We ran r²SCAN+rVV10 on the (0001) facet of Cu3 Se1 Ta1 Te3 (#160) (Ta termination above 3 Te, from the bulk band edges) and found that its IP is 4.09 eV.
When H_i in Ho3 Pr1 S6 (#11) is calculated with r²SCAN with HSE06 band edges (remark: 4f levels left out), the charge-state transition level (1-/1+) referenced to the VBM is 1.44 eV and the charge-state transition level (1-/1+) under the CBM is 0.35 eV.
When Ba1 Ca3 Pd1 (#107) is calculated with r²SCAN+rVV10, the atomic volume is 39.1 Å³/atom.
When N_O in In1 O6 Rh1 Sr3 (#167) is calculated with r²SCAN with HSE06 band edges, the N_unpaired (q = 0) is 1 and the N_unpaired (q = -1) is 0.00.